Computed values

Calculations on tetragonal Au8Pd4Ca in I4/mmm, No. 139 with DFT-r2SCAN yield a shear modulus μ of 32 GPa and a Young's modulus of elasticity of 89 GPa.

With r2SCAN+rVV10, we obtain for monoclinic HgMg2Te3 in Cc, No. 9 a lattice thermal conductivity along the a axis at 300 K from the Boltzmann transport equation with r2SCAN of 1.20 W/(m K), a b-axis lattice thermal conductivity at 300 K from the Boltzmann transport equation with r2SCAN of 1.06 W/(m K), a lattice contribution to the c-axis thermal conductivity at 300 K from Boltzmann transport theory at the r2SCAN level of 1.27 W/(m K), a MFP below which phonons contribute 50% of κ_lat at 300 K (r²SCAN, BTE) of 73.8 nm, an average lattice thermal conductivity κ_L at 300 K without isotope scattering (Boltzmann transport equation, r2SCAN) of 1.19 W/(m K) and a Γ_4ph/Γ_total of heat-carrying phonons at 300 K (r2SCAN, BTE) of 25.2 %.

Calculations on orthorhombic V3SrO7 in Pmmn, No. 59 with HSE06, on the structure from r2SCAN+U yield an ε_inf of 3.50.

With the Boltzmann equation for a metal (on r2SCAN's electron-phonon coupling, with PBEsol's spin-orbit correction), we obtain for tetragonal Pt4Rh5 in I4/mmm, No. 139 an electronic mean free path ℓ at T = 300 K from r²SCAN, with any spin–orbit coupling correction included of 3.6 nm, a phonon-limited electrical resistivity at 300 K (r2SCAN, including any spin-orbit correction) of 16.51 micro-ohm cm, a r2SCAN resistivity of a square wire of width 8 nm at 300 K, including any spin-orbit correction of 22.7 micro-ohm cm, a r2SCAN Drude scattering time τ of electrons at 300 K, including any SOC correction of 8.6 fs, a maximum-to-minimum directional resistivity ratio of 1.04 and an e-ph-limited resistivity at 300 K, minimised over current direction of 16.14 micro-ohm cm.

Calculations on HfNi5 in F-43m with r2SCAN, from the optical spectrum yield a Drude plasma frequency of 2.86 eV.

Calculations on monoclinic Pb2TiO9As2 in C2/c, No. 15 with DFT-HSE06 yield a calculated VBM–CBM gap of 3.7 eV.

With DFT-HSE06, we obtain for tetragonal MgGeAs2 in I-42d, No. 122 a calculated lowest direct bandgap of 1.51 eV, a calculated fundamental gap including spin–orbit effects of 1.45 eV, a crystallographic density D_x of 4.15 g cm⁻³ and a decomposition energy ΔE_d (compound minus competing phases) of 8 meV/atom.

With AMSET (on HSE06's bands), we obtain for rhombohedral BiYSe3 in R3m, No. 160 a μ_n (photodiode) of 30.2 cm2/V·s and a μ_p in the photodiode of 24.3 cm2/V·s.

Calculations on monoclinic Nb8Cu2O21 in C2/m, No. 12 with DFT-r2SCAN yield a crystallographic density D_x of 5.87 g cm⁻³, a decomposition energy ΔE_d (compound minus competing phases) of 12 meV/atom and a cohesive energy (E_coh) of 6.48 eV/atom.

Calculations on rhombohedral OsNiLa2O6 in R-3, No. 148 with DFT-r2SCAN yield a volume per atom of 12 Å³/atom.

Calculations on rhombohedral Au3PbO6 in R-3, No. 148 with DFT-r2SCAN yield a bulk modulus K of 100 GPa.

Calculations on trigonal Ta2ZnBa3O9 in P-3m1, No. 164 with r2SCAN+rVV10 yield a bulk modulus K of 158 GPa.

Calculations on rhombohedral Y4C2F in R-3m, No. 166 (temperature: 300) with HSE06+D3 yield a four-phonon scattering fraction for heat-carrying phonons at 300 K (BTE, HSE06) of 15.9 % and a phonon mean free path at 50% cumulative lattice thermal conductivity at 300 K (BTE, HSE06) of 12.8 nm.

Calculations on the (10-12) face of hexagonal TaGdB4 in P6/mmm, No. 191 with DFT-r2SCAN yield a work function of 3.7 eV.

Calculations on the (110) face of β-Mo2HfO8 in C2/c, No. 15 with DFT-r2SCAN yield an E_surf of 0.6 J m-2.

With DFT-r2SCAN, we obtain for the (0001) face of hexagonal Ni2SrGe in P63/mmc, No. 194 (no spin) a work function of 2.4 eV.

Calculations on orthorhombic InZn5Ti6 in Immm, No. 71 with DFT-r2SCAN yield a shear modulus μ of 64 GPa and a Young's modulus of elasticity of 161 GPa.

With DFT-r2SCAN, we obtain for MnFe4 in Fmmm a shear modulus μ of 47 GPa and a Young's modulus of elasticity of 123 GPa.

Calculations on ullmannite-type IrSbSe in P213, No. 198 with DFT-HSE06 yield a highest zone-centre vibrational wavenumber from HSE06, excluding the LO shift of 247 cm⁻¹, a HSE06-calculated scattering efficiency S of the strongest Raman band in the 150–450 cm⁻¹ region of 1870.2 10⁻⁹ per cm and steradian, a HSE06 Raman efficiency summed over all non-longitudinal modes between 150 and 450 cm⁻¹ of 3491.4 10⁻⁹ per cm and steradian, a HSE06 peak area of the strongest Raman mode in the 150–450 cm⁻¹ region, normalized to the area of the entire spectrum of 42 % and a HSE06 phonon frequency ω of the strongest Raman-active mode with 150 < ω < 450 cm⁻¹ of 228 cm⁻¹.

Calculations on monoclinic NiTeO4 in P21/c, No. 14 with DFT-HSE06 yield a calculated VBM–CBM gap of 2.6 eV.

With G0W0 with spin-orbit coupling, we obtain for Ga4GeSb2Te in I-4 a calculated VBM–CBM gap of 0.8 eV.

With r2SCAN+U+rVV10, we obtain for orthorhombic CoCu2TeO6 in I212121, No. 24 a volume per atom of 11 Å³/atom.

With DFT-r2SCAN, we obtain for tetragonal RhZr4Si in I422, No. 97 a volume per atom of 19 Å³/atom.

With DFT-r2SCAN, we obtain for tetragonal Rh5FeMg4 in P4/mmm, No. 123 a shear modulus μ of 74 GPa and a Young's modulus of elasticity of 189 GPa.

Calculations on rhombohedral RbAsF6 in R-3, No. 148 with r2SCAN+rVV10 yield a calculated lowest direct bandgap of 6.58 eV.

Calculations on Be2Ge2AsP3 in C2 with DFT-HSE06 yield a calculated lowest direct bandgap of 1.80 eV, a crystallographic density D_x of 3.83 g cm⁻³ and a decomposition energy ΔE_d (compound minus competing phases) of 4 meV/atom.

With DFT-HSE06, we obtain for orthorhombic InMgCuTe3 in C2221, No. 20 a calculated VBM–CBM gap of 1.5 eV.

With DFT-r2SCAN, we obtain for ZrNb4C4 in I4/m an e-ph-limited resistivity at 300 K, minimised over current direction of 25.35 micro-ohm cm.

Calculations on hexagonal Li2KP in P6/mmm, No. 191 with DFT-HSE06 yield a calculated VBM–CBM gap of 0.4 eV.

Calculations on hexagonal Bi2Ge2Te5 in P-3m1, No. 164 with vdW-DF-cx yield a net spin moment of 0.0 μ_B/atom.

With DFT-r2SCAN, we obtain for the (21-30) face of D019 GaFe3 in P63/mmc, No. 194 a work function of 4.3 eV.

With a photodiode's simulation (drift-diffusion, with HSE06's gap and AMSET on r2SCAN's bands), we obtain for α-B6O a photodetector bandwidth of 35.30 GHz, a product of 3 dB bandwidth and QE of 35.30 GHz, a photodiode saturation current density of 2052.9 A/cm² and a photodiode quantum efficiency (QE) at 248 nm of 100 %.